At the DFT-HSE06 level, W on Al's site in wurtzite AlN [P63mc] (charge 0, spin 3/2, about Cs symmetry, nucleus: Al with 4 N at 1.88 to 1.90 Å, 3.2 Å from the atom with the most spin) (remark: the ground state is unsure; the isotropic part lacks core polarization) shows an isotropic ²⁷Al hyperfine coupling a of 6.88 MHz and an axial ²⁷Al hyperfine coupling b (A∥ = a + 2b) of 0.45 MHz.
According to DFT-HSE06, a tantalum interstitial defect in α-Al2O3 [#167] (charge 0, spin 1/2, about C1 symmetry, nucleus: Al with 5 O at 1.78 to 2.06 Å, 2.31 Å from the atom with the most spin) (remark: the isotropic part lacks core polarization) has an isotropic ²⁷Al hyperfine coupling a of -19.7 MHz and an axial ²⁷Al hyperfine coupling b (A∥ = a + 2b) of 0.89 MHz.